Computed values

At the r²SCAN on r²SCAN+rVV10 geometries level, a Mo atom (in C8H18MoN2; bonded to 2 N, and to O of the surface) of the adsorbed product of the step O-Mo(NtBu)2(NMe2)* + H → O-Mo(NtBu)2* + HNMe2 (earlier: Mo(NtBu)2(NMe2)2 binds at O-H and loses NMe2 as HNMe2) on α-cristobalite SiO2(101) with 4.9 single silanols per nm² (coverage 0.61 per nm²) (remark: the product may have lower forms) shows a Q_Bader of Mo (ground state) of 1.97 e, a Bader charge on core-ionised Mo, counting the hole's positive charge of 1.79 e, an on-site spin magnetic moment μ_s of Mo (ground state, no core hole) of 0.84 Bohr magnetons, a μ_spin(Mo) with the core hole of 0.91 Bohr magnetons and a Bader electron gain ΔN of the adsorbate in response to core ionization (overestimates the transferred charge) of 0.27.
At the r²SCAN on r²SCAN+rVV10 geometries level, a surface Mo atom (bonded to 10 Mo, and to N of the adsorbate; 0.1 Å above the adsorbate-free surface's top heavy atom) beside intact adsorbed SiMe3(NEt2) on clean Mo(110) (at a coverage of 0.89/nm²) shows a Q_Bader of Mo (ground state) of 0.12 e and a Bader charge on core-ionised Mo, counting the hole's positive charge of -0.30 e.
At the r²SCAN on r²SCAN+rVV10 geometries level, a Mo atom (bonded to 4 N, and to N of the surface) of intact adsorbed Mo(NMe2)4 on amorphous Si3N4 slab terminated by NH2 (4.3 nm⁻²) and NH (4.3 nm⁻²) (at a coverage of 0.86/nm²) (remark: one small patch, and a learned potential made the glass; the surface is metastable, as it has a lower form; partly dissociated, with a bond stretched by over 18%; a bond of the surface opens) shows a Q_Bader of Mo (ground state) of 1.81 e, a Bader charge on core-ionised Mo, counting the hole's positive charge of 1.60 e and a Bader electron gain ΔN of the adsorbate in response to core ionization (overestimates the transferred charge) of 0.21.
According to r2SCAN meta-GGA, an interstitial Mo atom in cubic CoSi2 in Fm-3m has a QTAIM atomic charge q(Mo) of 0.30 e, a μ(Mo) of 0.0 Bohr magnetons, an Ω_rel of 13.4 Å³, a minimum Mo-Si distance of 2.47 angstrom and a minimum Mo-Co distance of 2.65 angstrom.
At the r2SCAN meta-GGA level, a single interstitial Mo atom in a-Al2O3 (charge state +4, averaged over the lowest-energy site in each cell) (remark: a learned potential made the glass) shows an electrons lost by Mo according to Bader charge analysis of 2.26 e and a net spin magnetization of 2 Bohr magnetons.
According to r2SCAN meta-GGA, an extra Mo atom in amorphous GeSe2 (charge +3, mean over cells' lowest sites) (remark: a learned potential made the glass; the guest binds to a flaw of the glass in some cells; charge or spin leaves the guest in some cells) has an electrons lost by Mo according to Bader charge analysis of 1.28 e and a net spin magnetization of 1 Bohr magnetons.
At the r²SCAN on r²SCAN+rVV10 geometries level, a Mo atom (in ClMoO2; bonded to 2 O and Cl, and to 2 N of the surface) of the adsorbed product of the step N-H* + MoO2Cl2 → N-MoO2Cl* + HCl on GaN(10-10), with one NH2 on each top Ga and one H on each top N (coverage 1.01 per nm²) (remark: the product may have lower forms; less sure, as electrons probably drifted into a level that the hole pulls down) shows a Bader charge on core-ionised Mo, counting the hole's positive charge of 2.17 e and a Bader electron gain ΔN of the adsorbate in response to core ionization (overestimates the transferred charge) of 0.62.
At the r²SCAN on r²SCAN+rVV10 geometries level, a Mo atom (in HMoO3; bonded to 3 O, and to 2 O of the surface) of the adsorbed product of the step O-MoO2Cl* + H2O → O-MoO2(OH)* + HCl (earlier: MoO2Cl2 binds at O-H and loses Cl as HCl) on hydroxylated monoclinic HfO2(-111), with 2.3 terminal OH and 2.3 bridging OH per nm² (coverage 0.76 per nm²) (remark: the product may have lower forms) shows a Q_Bader of Mo (ground state) of 2.74 e.
At the r2SCAN meta-GGA level, the complex formed by a P-on-S substitution and an interstitial H atom in molybdenite (MoS2) in P63/mmc (2H polytype, experimental lattice constants, charge state 0) shows a Bader charge on a single Mo atom at 2.8 Å from the defect centre of 1.17 e, a mean QTAIM charge q(Mo) of 2 atoms 2.9 Å from the centre of the defect of 1.17 e, a mean QTAIM charge q(S) of 3 atoms 3.1 Å from the centre of the defect of -0.64 e, a mean QTAIM charge q(S) of 6 atoms 3.2 Å from the centre of the defect of -0.63 e, a Bader charge on a single S atom at 3.7 Å from the defect centre of -0.63 e and a Bader charge on a single Mo atom at 4.1 Å from the defect centre of 1.24 e.
According to r²SCAN on r²SCAN+rVV10 geometries, a Mo atom (bonded to 5 C and O, and to O of the surface) of intact adsorbed Mo(CO)6 on Ir(111)-(2×2)-O (θ = 1/4, fcc sites) (at a coverage of 0.98/nm²) (remark: partly dissociated, with a bond stretched by over 18%; at best metastable, as a reacted form is lower; a bond of the surface opens) has a Q_Bader of Mo (ground state) of 1.49 e, a Bader charge on core-ionised Mo, counting the hole's positive charge of 1.19 e and a Bader electron gain ΔN of the adsorbate in response to core ionization (overestimates the transferred charge) of 0.90.
At the r2SCAN meta-GGA level, Mo diffusion via vacancies in cubic Nb in Im-3m (substitutional on the Nb site, paired with V_Nb) shows a Q_B(Mo, TS) from Bader charge analysis of -0.54 e, a magnetic moment of Mo at the transition state of 0.0 Bohr magnetons, a V_rel (saddle point) of -10.2 Å³ and a nearest molybdenum-niobium distance at the transition state of 2.76 angstrom.
According to r²SCAN on r²SCAN+rVV10 geometries, a Mo atom (in ClMoO2; bonded to 2 O and Cl, and to 2 O of the surface) of the adsorbed product of the step O-H* + MoO2Cl2 → O-MoO2Cl* + HCl on hydroxylated anatase TiO2(001), with 4.7 terminal OH per nm² (coverage 0.78 per nm²) (remark: the real surface's full reconstruction is left out; the product may have lower forms; less sure, as electrons probably drifted into a level that the hole pulls down) has a Bader charge on core-ionised Mo, counting the hole's positive charge of 2.32 e and a Bader electron gain ΔN of the adsorbate in response to core ionization (overestimates the transferred charge) of 0.57.
At the r²SCAN on r²SCAN+rVV10 geometries level, a Mo atom (in Cl3MoO; bonded to O and 3 Cl, and to 3 O of the surface) of the adsorbed product of the step O-H* + MoOCl4 → O-MoOCl3* + HCl on hydroxylated α-Al2O3(0001) slab carrying 15.3 bridging OH groups per square nanometer of surface (at a coverage of 0.73/nm²) (remark: the product may have lower forms) shows a Q_Bader of Mo (ground state) of 2.54 e.
At the r2SCAN meta-GGA level, Mo_Ir in a-Ir45Ta55 (avg. over sites) (remark: a learned potential made the glass) shows an electrons lost by Mo according to Bader charge analysis of 0.14 e, a Bader region volume of the Mo atom of 15.4 Å³, a magnetic moment per Mo atom of 0.0 Bohr magnetons and a separation of the molybdenum atom from its closest neighbor of 2.61 angstrom.
At the r2SCAN meta-GGA level, Mo replacing Sc at an intrinsic superlattice stacking fault with (111) fault plane in cubic Al3Sc in Pm-3m (R = 1/3[-1-12]) shows a Bader charge of Mo at the site nearest the fault plane of -1.51 e, a d_NN(Mo), site closest to fault plane of 2.741 angstrom, a Bader charge of Mo far from the fault of -1.27 e, a Mo nearest-neighbour distance far from the fault plane of 2.834 angstrom and a relaxation volume at a bulk-like site far from the fault plane of -10.8 Å³.
At the r²SCAN on r²SCAN+rVV10 geometries level, a Mo atom (in ClMoO2; bonded to 2 O and Cl, and to 2 O of the surface) of the adsorbed product of the step MoO2Cl2 → MoO2Cl* + Cl* on bare monoclinic ZrO2(-111) (coverage 0.75 per nm²) (remark: the product may have lower forms; less sure, as electrons probably drifted into a level that the hole pulls down) shows a Bader charge on core-ionised Mo, counting the hole's positive charge of 2.26 e and a Bader electron gain ΔN of the adsorbate in response to core ionization (overestimates the transferred charge) of 0.62.